r²SCAN+rVV10 gives Si3As [P-3m1] a magnetic moment per atom of 0.0 μ_B/atom.

r²SCAN+rVV10 gives Mg2MnN2 [Ibam] a magnetic moment per atom of 0.0 μ_B/atom.

r²SCAN+D4 predicts that As7P [R3m] has a magnetic moment per atom of 0.0 μ_B/atom.

r²SCAN+U+rVV10 gives MoSi2O7 [P2/c] a magnetic moment per atom of 0.0 μ_B/atom.

r2SCAN meta-GGA gives Ni4GaGe [Pmn21] a magnetic moment per atom of 0.0 μ_B/atom.

r²SCANh gives La8AgGa15O36 [P2] a magnetic moment per atom of 0.0 μ_B/atom.

r²SCAN+rVV10 gives LiAcMo6Se6S2 [P1] a magnetic moment per atom of 0.0 μ_B/atom.

r2SCAN meta-GGA predicts that W2N3 [P-31m] has a magnetic moment per atom of 0.0 μ_B/atom.

r²SCAN+rVV10 gives Cs3K2In(CN2)3 [P1] a magnetic moment per atom of 0.0 μ_B/atom.

r²SCAN+rVV10 predicts that CsV6Sb6 [C2/m] has a magnetic moment per atom of 0.0 μ_B/atom.

r²SCAN+rVV10 gives Sr3Bi4Sb2O18 [P321] a magnetic moment per atom of 0.0 μ_B/atom.

HSE06 hybrid DFT gives cubic spinel zinc gallate a magnetic moment per atom of 0.0 μ_B/atom.

r2SCAN meta-GGA gives La3Sb2Se3 [P21/m] a magnetic moment per atom of 0.0 μ_B/atom.

HSE06+D3 predicts that Ge7Se12Cl4 [P-4] has a magnetic moment per atom of 0.0 μ_B/atom.

r2SCAN meta-GGA gives PdSi9 [R-3m] a magnetic moment per atom of 0.0 μ_B/atom.

r2SCAN meta-GGA predicts that Na2LiAl13Te20 [P1] has a magnetic moment per atom of 0.0 μ_B/atom.

r2SCAN meta-GGA predicts that Sr12Ag4Te15 [C2/m] has a magnetic moment per atom of 0.0 μ_B/atom.

HSE06 hybrid DFT predicts that Na2Ag2GaAl3O8 [P1] has a magnetic moment per atom of 0.0 μ_B/atom.

r²SCANh predicts that 2H-molybdenum ditelluride [P63/mmc] has a magnetic moment per atom of 0.0 μ_B/atom.

r²SCAN+rVV10 predicts that Ga5As3S3 [Pna21] has a magnetic moment per atom of 0.0 μ_B/atom.

r2SCAN meta-GGA gives Y7Cu16Sc8GaTe32 [Cm] a magnetic moment per atom of 0.0 μ_B/atom.

r²SCAN+rVV10 predicts that LaInAs2 [P3m1] has a magnetic moment per atom of 0.0 μ_B/atom.

r2SCAN meta-GGA gives Zn2GaPN4 [Pc] a magnetic moment per atom of 0.0 μ_B/atom.

r2SCAN meta-GGA gives Zr4C3 [I4132] a magnetic moment per atom of 0.0 μ_B/atom.

DFT (PBEsol) predicts that Lu2Hf3N6 [C2/m] has a magnetic moment per atom of 0.0 μ_B/atom.

r²SCAN+rVV10 predicts that Lu2SnS4 [Pnma] has a magnetic moment per atom of 0.0 μ_B/atom.

r²SCAN+rVV10 predicts that 3R-gallium(II) selenide has a magnetic moment per atom of 0.0 μ_B/atom.

r2SCAN meta-GGA predicts that Fe3Au2Al2 [I4/mmm] has a magnetic moment per atom of 0.0 μ_B/atom.

r2SCAN meta-GGA predicts that TaFeAl [Cmcm] has a magnetic moment per atom of 0.0 μ_B/atom.

r²SCAN+U predicts that Zn4Mn3Fe4O16 [Cm] has a magnetic moment per atom of 0.0 μ_B/atom.

r2SCAN meta-GGA predicts that Ta4Os [I4/m] has a magnetic moment per atom of 0.0 μ_B/atom.

r2SCAN meta-GGA gives Li2CaAl4Te8 [P-4] a magnetic moment per atom of 0.0 μ_B/atom.